DFT results

BaSrCa4 (F-43m)
functional: r2SCAN
bulk modulus B: 15 GPa

Mg3Ag2In (P4/mmm)
functional: r2SCAN
bulk modulus B: 59 GPa

Y3Zn4Al7 (C2/m)
functional: r2SCAN
bulk modulus B: 86 GPa

Ca2Ni4GaGe3 (P-4m2)
functional: r2SCAN
bulk modulus B: 106 GPa

Zr6CoSi2 (P-62m)
functional: r2SCAN
bulk modulus B: 126 GPa

BaSr(SO4)2 (P-3m1)
functional: r2SCAN
bulk modulus B: 53 GPa

HfAuZn11 (C2/m)
functional: r2SCAN
bulk modulus B: 113 GPa

Li3P7 (trilithium heptaphosphide) (P212121)
functional: r2SCAN
bulk modulus B: 26 GPa